First-principles data

When cubic Ca₃Ga₄Rh₄ (space group I4̄3m) is calculated with r²SCAN, the σ_abs/V for a small spherical nanoparticle in water at λ = 400–700 nm is 24 μm²/μm³ and the σ_abs/V for a small spherical nanoparticle in water at λ = 700–1350 nm is 6.0 μm²/μm³. We ran r²SCAN on Mg5Ag4 (space group P63/mcm) and found that its σ_abs/V for a small spherical nanoparticle in water at λ = 400–700 nm is 11 μm²/μm³ and its σ_abs/V for a small spherical nanoparticle in water at λ = 700–1350 nm is 2.3 μm²/μm³. When tetragonal ordered Mg₂.₅Zn₀.₅In₂ (space group P4/mmm) is calculated with r²SCAN, the σ_abs/V for a small spherical nanoparticle in water at λ = 400–700 nm is 5.9 μm²/μm³ and the σ_abs/V for a small spherical nanoparticle in water at λ = 700–1350 nm is 2.3 μm²/μm³. When orthorhombic Mn₅Ru₃ (space group Cmmm) is calculated with r²SCAN, the σ_abs/V for a small spherical nanoparticle in water at λ = 400–700 nm is 9.0 μm²/μm³ and the σ_abs/V for a small spherical nanoparticle in water at λ = 700–1350 nm is 3.5 μm²/μm³. We ran r2SCAN+rVV10 on La8As4P3S (space group R-3m) and found that its σ_abs/V for a small spherical nanoparticle in water at λ = 400–700 nm is 10 μm²/μm³ and its σ_abs/V for a small spherical nanoparticle in water at λ = 700–1350 nm is 3.0 μm²/μm³. When orthorhombic Bi₂InPd₃ (space group Cmcm) is calculated with r²SCAN, the σ_abs/V for a small spherical nanoparticle in water at λ = 400–700 nm is 19 μm²/μm³ and the σ_abs/V for a small spherical nanoparticle in water at λ = 700–1350 nm is 3.5 μm²/μm³. We ran r²SCAN on cubic Cu₄MgPt (space group F4̄3m) and found that its σ_abs/V for a small spherical nanoparticle in water at λ = 400–700 nm is 15 μm²/μm³ and its σ_abs/V for a small spherical nanoparticle in water at λ = 700–1350 nm is 4.9 μm²/μm³. We ran r2SCAN+rVV10 on Y4BiPSe2 (space group P2/m) and found that its σ_abs/V for a small spherical nanoparticle in water at λ = 400–700 nm is 12 μm²/μm³ and its σ_abs/V for a small spherical nanoparticle in water at λ = 700–1350 nm is 15 μm²/μm³. When cubic NRe₂Zr₄ (space group Fd3̄m) is calculated with r²SCAN, the σ_abs/V for a small spherical nanoparticle in water at λ = 400–700 nm is 11 μm²/μm³ and the σ_abs/V for a small spherical nanoparticle in water at λ = 700–1350 nm is 3.5 μm²/μm³. When tetragonal Rh₃RuZn₂ (space group P4/mmm) is calculated with r²SCAN, the σ_abs/V for a small spherical nanoparticle in water at λ = 400–700 nm is 10 μm²/μm³ and the σ_abs/V for a small spherical nanoparticle in water at λ = 700–1350 nm is 2.6 μm²/μm³. We ran r²SCAN on LaCu10In (space group Pmmm) and found that its σ_abs/V for a small spherical nanoparticle in water at λ = 400–700 nm is 20 μm²/μm³ and its σ_abs/V for a small spherical nanoparticle in water at λ = 700–1350 nm is 3.4 μm²/μm³. When orthorhombic Au₂Pd₆Si (space group Amm2) is calculated with r²SCAN, the σ_abs/V for a small spherical nanoparticle in water at λ = 400–700 nm is 19 μm²/μm³ and the σ_abs/V for a small spherical nanoparticle in water at λ = 700–1350 nm is 4.8 μm²/μm³. We ran r²SCAN on tetragonal ordered LaGa₀.₅Al₀.₅ (space group P4/mmm) and found that its σ_abs/V for a small spherical nanoparticle in water at λ = 400–700 nm is 14 μm²/μm³ and its σ_abs/V for a small spherical nanoparticle in water at λ = 700–1350 nm is 3.1 μm²/μm³. We ran r²SCAN on CaCuN (space group P4/mmm) and found that its σ_abs/V for a small spherical nanoparticle in water at λ = 400–700 nm is 12 μm²/μm³ and its σ_abs/V for a small spherical nanoparticle in water at λ = 700–1350 nm is 3.7 μm²/μm³. We ran r²SCAN on orthorhombic AlNi₂ (space group Pnma) and found that its σ_abs/V for a small spherical nanoparticle in water at λ = 400–700 nm is 25 μm²/μm³ and its σ_abs/V for a small spherical nanoparticle in water at λ = 700–1350 nm is 6.1 μm²/μm³. We ran r²SCAN on Mn2RhPt (space group I4/mmm) and found that its σ_abs/V for a small spherical nanoparticle in water at λ = 400–700 nm is 8.5 μm²/μm³ and its σ_abs/V for a small spherical nanoparticle in water at λ = 700–1350 nm is 3.5 μm²/μm³. We ran r²SCAN on tetragonal CeCoSi (space group P4/nmm) and found that its σ_abs/V for a small spherical nanoparticle in water at λ = 400–700 nm is 17 μm²/μm³ and its σ_abs/V for a small spherical nanoparticle in water at λ = 700–1350 nm is 4.9 μm²/μm³. When rhombohedral Ag₆Ba₂GaMg (space group R3̄m) is calculated with r²SCAN, the σ_abs/V for a small spherical nanoparticle in water at λ = 400–700 nm is 35 μm²/μm³ and the σ_abs/V for a small spherical nanoparticle in water at λ = 700–1350 nm is 5.0 μm²/μm³. We ran r²SCAN on tetragonal BaBi₂Ca₂O₇ (space group I4/mmm) and found that its σ_abs/V for a small spherical nanoparticle in water at λ = 400–700 nm is 6.2 μm²/μm³ and its σ_abs/V for a small spherical nanoparticle in water at λ = 700–1350 nm is 28 μm²/μm³. When tetragonal IrTe₄Y₅ (space group I4/mmm) is calculated with r2SCAN+rVV10, the σ_abs/V for a small spherical nanoparticle in water at λ = 400–700 nm is 9.2 μm²/μm³ and the σ_abs/V for a small spherical nanoparticle in water at λ = 700–1350 nm is 14 μm²/μm³. When orthorhombic Au₉La₃Sn₂ (space group Immm) is calculated with r²SCAN, the σ_abs/V for a small spherical nanoparticle in water at λ = 400–700 nm is 23 μm²/μm³ and the σ_abs/V for a small spherical nanoparticle in water at λ = 700–1350 nm is 4.3 μm²/μm³. When cubic BRh₆Ta₂ (space group Fm3̄m) is calculated with r²SCAN, the σ_abs/V for a small spherical nanoparticle in water at λ = 400–700 nm is 5.3 μm²/μm³ and the σ_abs/V for a small spherical nanoparticle in water at λ = 700–1350 nm is 3.9 μm²/μm³. When hexagonal Mo₃RbS₃ (space group P6₃/m) is calculated with r²SCAN, the σ_abs/V for a small spherical nanoparticle in water at λ = 400–700 nm is 4.9 μm²/μm³ and the σ_abs/V for a small spherical nanoparticle in water at λ = 700–1350 nm is 0.89 μm²/μm³. When sylvanite (AgAuTe₄) is calculated with r2SCAN+rVV10, the σ_abs/V for a small spherical nanoparticle in water at λ = 400–700 nm is 17 μm²/μm³ and the σ_abs/V for a small spherical nanoparticle in water at λ = 700–1350 nm is 3.6 μm²/μm³. We ran r²SCAN on tetragonal As₂Ni₂Sr (space group I4/mmm) and found that its σ_abs/V for a small spherical nanoparticle in water at λ = 400–700 nm is 29 μm²/μm³ and its σ_abs/V for a small spherical nanoparticle in water at λ = 700–1350 nm is 8.7 μm²/μm³. When hexagonal C₂Hf₄InS (space group P6̄m2) is calculated with r²SCAN, the σ_abs/V for a small spherical nanoparticle in water at λ = 400–700 nm is 17 μm²/μm³ and the σ_abs/V for a small spherical nanoparticle in water at λ = 700–1350 nm is 5.4 μm²/μm³. We ran r²SCAN on cubic AlCuPdSc (space group F4̄3m) and found that its σ_abs/V for a small spherical nanoparticle in water at λ = 400–700 nm is 27 μm²/μm³ and its σ_abs/V for a small spherical nanoparticle in water at λ = 700–1350 nm is 5.0 μm²/μm³. When tetragonal GaIr₅Mg₂Si₂ (space group P4/mbm) is calculated with r²SCAN, the σ_abs/V for a small spherical nanoparticle in water at λ = 400–700 nm is 19 μm²/μm³ and the σ_abs/V for a small spherical nanoparticle in water at λ = 700–1350 nm is 6.0 μm²/μm³. When monoclinic GaNbNi₄ (space group C2/m) is calculated with r²SCAN, the σ_abs/V for a small spherical nanoparticle in water at λ = 400–700 nm is 9.6 μm²/μm³ and the σ_abs/V for a small spherical nanoparticle in water at λ = 700–1350 nm is 5.0 μm²/μm³. We ran r²SCAN on orthorhombic ordered Ba₀.₅Sr₀.₅Pd (space group Amm2) and found that its σ_abs/V for a small spherical nanoparticle in water at λ = 400–700 nm is 21 μm²/μm³ and its σ_abs/V for a small spherical nanoparticle in water at λ = 700–1350 nm is 7.2 μm²/μm³. When cubic CuPdPtSc (space group F4̄3m) is calculated with r²SCAN, the σ_abs/V for a small spherical nanoparticle in water at λ = 400–700 nm is 19 μm²/μm³ and the σ_abs/V for a small spherical nanoparticle in water at λ = 700–1350 nm is 6.4 μm²/μm³. We ran r²SCAN on MgZrFe4 (space group F-43m) and found that its σ_abs/V for a small spherical nanoparticle in water at λ = 400–700 nm is 15 μm²/μm³ and its σ_abs/V for a small spherical nanoparticle in water at λ = 700–1350 nm is 4.6 μm²/μm³.